DFT results

Task: estimate the r²SCAN ΔSCF on r²SCAN+rVV10 geometries result for a surface Hf atom (bonded to 6 O, and to O of the adsorbate; 1.5 Å below the adsorbate-free surface's top heavy atom) beside the adsorbed product of the step O-AlMe(OiPr)* + H2O → O-Al(OH)(OiPr)* + CH4 (earlier: AlMe2(OiPr) monomer binds at O-H and loses Me as CH4) on hydroxylated monoclinic HfO2 (-111) facet with 2.3 terminal OH and 2.3 μ-OH groups per nm² (adsorbed at a surface density of 0.76 × 10¹⁴ per cm²) (remark: its lab check passed, but had no case like this; its calibration, in a metal, may not carry over; the product may have lower forms; less sure for a transition metal in a compound).
Answer: Hf 4f7/2 BE (vs. E_vac of the adsorbate-free surface, one-point calibration to experiment) 21.56 eV